Q: What does r2SCAN+rVV10 give for SnS2 (P-3m1) (1T polytype, pulled in tension in the [2-1-10] direction, other stresses relaxed)?
A: The length of the most stretched Sn–S bond at 12.5% tensile strain is 2.701 Å and the length of the most stretched Sn–S bond at 15% tensile strain is 2.730 Å.

Task: estimate the RPBE ΔSCF on r2SCAN+rVV10 geometries result for a Cl atom (bonded to 3 Co of the surface; one of 2 alike) of reacted SOCl2 (split into S (on Co), O (on Co) and 2 × Cl (on Co)) on clean Co(0001) surface (surface coverage 1.19 nm⁻²) (remark: not checked against measurements; other products may be lower).
Answer: BE(Cl 2p3/2) + Φ(adsorbate-free surface) − BE(Cl 2p3/2, Cl bonded to S in SOCl2 gas) -2.92 eV